Simulation summary

When Ru substituting for Al (next to 8 Al and 3 Mn) in γ2-Mn5Al8 in R3m (1 in 16) is calculated with GAM, the D(E) averaged from about 0.4 eV below to about 0.4 eV above EF is 0.527 states/eV per atom, the electron spin polarization in an energy window around EF is -38.00 %, the total magnetization of the cell is 30.87 μ_B and the largest single-site spin moment (m_max) is 3.448 μ_B. When a neutral Sr vacancy defect in Sr2Rh4CuSb3 in P-4m2 (periodic cell with 30 atoms) is calculated with r2SCAN, the D(E) averaged from about 0.4 eV below to about 0.4 eV above EF is 0.623 states/eV per atom. We ran PBEsol on a neutral Rh vacancy in CaMg2Rh in Cmcm (32-atom cell) and found that its D(E) averaged from about 0.4 eV below to about 0.4 eV above EF is 0.504 states/eV per atom. We ran LDA on Cd substituting for In (site 2 of 3) in In5Ga2Sb7 in F222 (20% Cd) and found that its D(E) averaged from about 0.4 eV below to about 0.4 eV above EF is 0.428 states/eV per atom. When a neutral Rh vacancy defect in Ba2RuRhGe2 in P-4m2 (periodic cell with 24 atoms) is calculated with HSE06, the D(E) averaged from about 0.4 eV below to about 0.4 eV above EF is 0.485 states/eV per atom. When a Ru-on-In substitution in rock salt indium monoarsenide (1 out of 16) is calculated with HISS, the D(E) averaged from about 0.4 eV below to about 0.4 eV above EF is 0.425 states/eV per atom. We ran LDA on a Pt-on-Sn substitution in MnCo2Sn in Fm-3m (1 out of 8) and found that its D(E) averaged from about 0.4 eV below to about 0.4 eV above EF is 0.673 states/eV per atom, its electron spin polarization in an energy window around EF is 7.13 %, its total magnetization of the cell is 41.92 μ_B and its largest single-site spin moment (m_max) is 3.254 μ_B. We ran HSEsol on a Zr-on-Ti substitution in TiTa2Nb3C3 in R3 (1 out of 4) and found that its D(E) averaged from about 0.4 eV below to about 0.4 eV above EF is 0.397 states/eV per atom. When TiAl2 in P63/mmc is calculated with PBEsol, the D(E) averaged from about 0.4 eV below to about 0.4 eV above EF is 0.505 states/eV per atom. We ran HSE06 on a neutral La vacancy defect in La2PdNi3As4 in P-4m2 (periodic cell with 30 atoms) and found that its D(E) averaged from about 0.4 eV below to about 0.4 eV above EF is 0.411 states/eV per atom. When a neutral S vacancy defect (site 1 of 2) in Sc4S3 in Cmmm (periodic cell with 28 atoms) is calculated with r2SCAN+D3(BJ), the D(E) averaged from about 0.4 eV below to about 0.4 eV above EF is 0.587 states/eV per atom. When V3Cr2 in I4/mmm is calculated with HSE12, the D(E) averaged from about 0.4 eV below to about 0.4 eV above EF is 0.859 states/eV per atom. We ran r2SCAN on MgYAg in P-62m and found that its D(E) averaged from about 0.4 eV below to about 0.4 eV above EF is 0.798 states/eV per atom. When As substituting for Si in ZrCoSiGe in R3m (25% As) is calculated with PBEsol, the D(E) averaged from about 0.4 eV below to about 0.4 eV above EF is 0.526 states/eV per atom. We ran rMS-RPBEl on Mo5RuAl2 in P-4m2 and found that its D(E) averaged from about 0.4 eV below to about 0.4 eV above EF is 0.559 states/eV per atom. We ran HSE06 on Ge substituting for In in Y6RuIn2 in P31m (1 in 6) (remark: doubtful: the cells may differ in a second way, such as a distortion that only some of them made, so their differences needn't come from the stated change) and found that its D(E) averaged from about 0.4 eV below to about 0.4 eV above EF is 0.770 states/eV per atom. We ran HSE06 on a neutral N vacancy defect in Y6Al2N in Fm-3m (periodic cell with 36 atoms) and found that its D(E) averaged from about 0.4 eV below to about 0.4 eV above EF is 0.721 states/eV per atom. We ran r2SCAN on an Au-on-Ag substitution (next to 4 Ag and 8 Pd) in Pd4Ag3Cu in C2/m (1 out of 12) and found that its D(E) averaged from about 0.4 eV below to about 0.4 eV above EF is 0.519 states/eV per atom. We ran HSE06 on a neutral Zn vacancy defect (5-fold site) in La2Pt4Zn3Al in P-4m2 (periodic cell with 30 atoms) and found that its D(E) averaged from about 0.4 eV below to about 0.4 eV above EF is 0.434 states/eV per atom. We ran HSE06 on a Ga-on-Si substitution (site 2 of 5) in ordered SnSi2.5Ge0.5C3 in Cm (dopant: Ga, 6.67%) and found that its D(E) averaged from about 0.4 eV below to about 0.4 eV above EF is 0.069 states/eV per atom. We ran HSE06 on Bi substituting for Ge (8-fold site) in La2ScRh4Ge3 in C222 (1 in 9) and found that its D(E) averaged from about 0.4 eV below to about 0.4 eV above EF is 0.417 states/eV per atom. We ran PBEsol on Ag3AuIn4Sn4 in P-43m (remark: doubtful) and found that its D(E) averaged from about 0.4 eV below to about 0.4 eV above EF is 0.344 states/eV per atom. We ran r2SCAN+SOC on a B-on-C substitution in ZrTiCSe in P6_3mc (1 out of 8) and found that its D(E) averaged from about 0.4 eV below to about 0.4 eV above EF is 0.277 states/eV per atom. When a Si-on-Ga substitution (site 1 of 3) in La2Pd3InGa4 in C222 (1 out of 12) is calculated with HSE06, the D(E) averaged from about 0.4 eV below to about 0.4 eV above EF is 0.440 states/eV per atom. We ran vdW-DF-cx on Ti5GeSi2 in Fmmm and found that its D(E) averaged from about 0.4 eV below to about 0.4 eV above EF is 1.031 states/eV per atom. We ran r2SCAN+SOC on Hf3In4 in P4/mbm and found that its D(E) averaged from about 0.4 eV below to about 0.4 eV above EF is 0.626 states/eV per atom. When Sn substituting for Al in NbCo3Ni3Al in Amm2 (1 in 4) is calculated with r2SCAN, the D(E) averaged from about 0.4 eV below to about 0.4 eV above EF is 0.716 states/eV per atom, the electron spin polarization in an energy window around EF is -42.13 %, the total magnetization of the cell is 15.29 μ_B and the largest single-site spin moment (m_max) is 1.462 μ_B. We ran r2SCAN on a Sn-on-Ga substitution (site 2 of 3) in Zr2RuGa8 in P4/mmm (1 out of 32) and found that its D(E) averaged from about 0.4 eV below to about 0.4 eV above EF is 0.358 states/eV per atom. When a neutral H interstitial defect in TaMn2Ga in Fm-3m (periodic cell with 32 atoms) is calculated with PBEsol, the D(E) averaged from about 0.4 eV below to about 0.4 eV above EF is 0.763 states/eV per atom, the electron spin polarization in an energy window around EF is -70.65 %, the total magnetization of the cell is 14.68 μ_B and the largest single-site spin moment (m_max) is 1.166 μ_B. When La4Pt3Pb in Pmm2 is calculated with PBEsol, the D(E) averaged from about 0.4 eV below to about 0.4 eV above EF is 0.700 states/eV per atom. When Ba2Zn3Ga4Sn in P-4m2 is calculated with optB88-vdW, the D(E) averaged from about 0.4 eV below to about 0.4 eV above EF is 0.361 states/eV per atom. When a neutral Zn vacancy defect (site 1 of 5) in Ca2Zn7Ga in P-4m2 (periodic cell with 30 atoms) is calculated with HSE06, the D(E) averaged from about 0.4 eV below to about 0.4 eV above EF is 0.357 states/eV per atom.